Computed values

Calculations on Si$_{2}$N$_{2}$O (010) on an YPtSb (100) substrate with r2SCAN+rVV10 yield a work of separation of 1.96 J m⁻², a shortest nearest-neighbor distance across the interface of 2.28 Å and an interfacial dipole shift of 1.20 eV. With r2SCAN with HSE06 band edges, we obtain for ErPt2 on diamond(001) (remark: this method failed its lab check; 4f levels left out) a Φ$_{Bn}$ of 4.13 eV and a Φ$_{Bp}$ of 1.17 eV. With r2SCAN+rVV10, we obtain for I-42m Ag2BaGeS4(001) on Fm-3m Xe(100) a work of separation of 0.13 J m⁻², a shortest nearest-neighbor distance across the interface of 3.88 Å and an interfacial dipole shift of 0.17 eV. Calculations on I4/mmm MoSi2(001) on R-3m NaInSe2(10-14) with r2SCAN+rVV10 with HSE06 band edges (remark: this method failed a lab check: a barrier's change between two metals on one substrate) yield a Φ$_{Bn}$ of 0.03 eV and a Φ$_{Bp}$ of 1.75 eV.